DFT results

With PET-OMat-S (machine-learned potential), we obtain for VFe5 (space group Cmmm, #65) a B0 of 160 GPa.